La2PtSe (R-3m), (11-20) surface, 12.4 Å film by DFT-r2SCAN → DOS within ~0.2 eV of EF 0.556 states/eV per atom